hydrogen-passivated silicon (001) surface with 2×1 periodicity, reaction SnCl4(g) + H* → SnCl3* + HCl(g) (exchange with a surface group; the two bonds swap partners) at a surface Ge atom next to Ge, 2.36 nm² supercell by transition-state theory on r²SCAN+rVV10 (remark: not checked against measurements; other bonds change too) => base-10 logarithm of the per-site rate (s⁻¹, per free site) of barrier crossing from the gas at 1 Torr and 400 °C -3.3, base-10 logarithm of the per-site rate (s⁻¹, per free site) of barrier crossing from the gas at 1 Torr and 600 °C -2.0, base-10 logarithm of the per-site rate (s⁻¹, per free site) of barrier crossing from the gas at 1 Torr and 800 °C -1.2, base-10 logarithm of the per-site rate (s⁻¹, per free site) of barrier crossing from the gas at 1 Torr and 1000 °C -0.5, log10 of the rate coefficient in s⁻¹ for crossing the barrier out of the adsorbed state at 400 °C 5.5, log10 of the rate coefficient in s⁻¹ for crossing the barrier out of the adsorbed state at 600 °C 7.2
gas-phase dissociation BMe(OiPr) → B(OiPr) + CH3 by CCSD(T)//ωB97X-D3(BJ) (remark: not checked against measurements) => dissociation energy at 0 K 2.28 eV
nickel at the coincidence interface joining Ru(0001) to β-Si<sub>3</sub>N<sub>4</sub>(0001), A = 1.58 nm² per solute, coincidence lattice of 25:3 surface meshes, azimuthal rotation 30°, Si<sub>3</sub>N<sub>4</sub> strained by 2.6% and 2.6% by r²SCAN (remark: this method missed its lab check; an idealized interface, with no sites tried inside the Si3N4; includes a transfer of charge that parted faces wouldn't have) => Rice-Wang strengthening energy per solute atom (positive = strengthening, negative = embrittling), solute remaining on the Si<sub>3</sub>N<sub>4</sub> surface 0.89 eV, ΔW<sub>sep</sub>/A, solute on the Si<sub>3</sub>N<sub>4</sub> fracture surface 0.09 J/m²
amorphous mixed oxide of indium, gallium and zinc in the atomic proportions 1:2:1, O atom (bonded to 1 In, 2 Ga and 1 Zn; 3.39 Å from the defect) at an O vacancy holding one H (charge -1; as H on metal; the missing O was bonded to 1 In, 2 Ga and 1 Zn; nearest metals Ga at 1.6 Å, In at 1.8 Å, Ga at 2.1 Å, Zn at 2.6 Å and Zn at 3.6 Å) by LAK on r²SCAN geometries (remark: such values missed their lab check; a learned potential made the glass; metals trap two of the electrons, and in HSE06 such forms are almost never as stable as charge +1) => ¹⁷O quadrupolar coupling constant C_Q -1.88 MHz
gas-phase dissociative electron attachment e⁻ + GeMe2F → GeMeF⁻ + CH3 by r²SCAN-D4//ωB97X-D3(BJ) (remark: not checked against measurements) => thermodynamic threshold (T = 0 K) 0.87 eV
the reaction MoF5(g) + 5/4 CH3OH(g) → Mo(s) + 5/4 CO(g) + 5 HF(g) by RPBE//rev-vdW-DF2 (remark: this method missed its lab check, putting depositions too far uphill) => electronic reaction energy ΔE<sub>r</sub> 2.46 eV, free energy of reaction, ΔG<sub>r</sub>, at 200 °C and a partial pressure of 1 bar for each gas -0.20 eV, free energy of reaction, ΔG<sub>r</sub>, at 300 °C and a partial pressure of 1 bar for each gas -0.71 eV, free energy of reaction, ΔG<sub>r</sub>, at 400 °C and a partial pressure of 1 bar for each gas -1.22 eV
a free-standing (110) film of 8 cation layers cut from cubic (fluorite, Fm-3m) CeO2, with 2 × (O added as a peroxide) on each face per 42 Å² cell by one-shot HSE06 on r²SCAN+rVV10 orbitals and geometries (remark: not checked against measurements; the k-mesh can miss a band edge) => ionization energy averaged over both surfaces 6.58 eV
gaseous Mo(EtCp)(CO)⁻, triplet, anion of: carbonyl(ethylcyclopentadienyl)molybdenum by PBE0-D3(BJ)//ωB97X-D3(BJ) (remark: the singlet is spin-contaminated, so the true gap may differ much; a ground state's spin is unsure) => electronic energy of the singlet state with respect to the triplet state 0.05 eV